Calculated properties

Q: What does GFN1-xTB (tight binding) give for AlGaInBP4 (I-4)?
A: The mean atomic volume is 20.0 Å^3/atom.

Task: estimate the AK13 result for Hf2PbSrS4O2 (Imm2).
Answer: calculated energy band gap 2.18 eV